Within HSE06 hybrid DFT, the (11-20) surface of Mg4Pt2GaGe [P-6m2] (8.7 Å film) is found to have a work function Φ of 4.21 eV. Within r2SCAN meta-GGA, the (10-10) surface of Mg3RhPt2In3 [P-62m] (6.7 Å film) is found to have a work function Φ of 4.18 eV. Within HSE06 hybrid DFT, Sr4SbTe2Cl [I4/mmm] is found to have a calculated direct band gap of 1.798 eV. PdSiGe2P2 [P1] was studied in PET-MAD-S 1.6 (machine-learned potential), where its G_Hill equals 54.86 GPa, its E_VRH equals 138.1 GPa, its highest Γ-point phonon frequency of the simulation cell equals 433.0 cm⁻¹, its energy of mixing ΔE_mix (reference states: PdSi₃P₂ and PdGe₃P₂, both in space group P1) equals 13.53 meV atom⁻¹, its VRH Poisson's ratio equals 0.258 and its longitudinal wave velocity of the polycrystalline aggregate equals 5.692 km s⁻¹. Within HSE06 hybrid DFT, Y4Ag3Zn [P4/mmm] (remark: doubtful: it includes the strain energy of another functional's geometry) is found to have a formation energy from the elements of -0.36 eV atom⁻¹. lanthanum disilicate [C2/m, #12] was studied in r2SCAN meta-GGA, where its formation energy from the elements equals -3.43 eV atom⁻¹. Y₈SiTe₃Se₃ [R3̄m, #166] was studied in TM, where its density of states within about 0.4 eV of the Fermi energy equals 0.458 states/eV per atom. CrRh₄ [I4/m, #87] was studied in DFT (PBEsol), where its magnetic moment per atom equals 0.26 μ_B/atom. Within DFT (PBEsol), RaGaAs (112̄0) [P3m1, #156] (10.9 Å film) is found to have a work function Φ of 3.10 eV. Within r²SCAN+SOC, SrPt₂GaAl (100) [I4̄m2, #119] (8.4 Å film) is found to have a work function Φ of 3.61 eV. Within LDA (VWN), VMo (110) [Pm3̄m, #221] (10.7 Å film) is found to have a density of states within about 0.2 eV of the Fermi energy of 0.928 states/eV per atom. Within HSE06 hybrid DFT, Ca₃Pd₂ [P4/mbm, #127] is found to have a density of states within about 0.2 eV of the Fermi energy of 0.344 states/eV per atom. A neutral P vacancy in YbP [Fm-3m] (32-atom cell) was studied in r2SCAN meta-GGA, where its mean radial shift ⟨Δr⟩ of the defect's first neighbours (negative if inward) equals 0.125 Å and its largest displacement of a host atom equals 0.125 Å. A B_Al center in silver aluminate [Pna2₁, #33] (1 in 8) was studied in OFR2 (remark: doubtful: it includes the strain energy of another functional's geometry), where its substitution energy E_sub equals 1.82 eV. Within r2SCAN meta-GGA, Sc₅Ag₄Zn [P4/mmm, #123] is found to have a density of states within about 0.2 eV of the Fermi energy of 0.711 states/eV per atom. ordered Ga₀.₄Al₀.₆P (100) [C2, #5] (4.3 Å film) was studied in HSE03, where its EA equals 4.43 eV.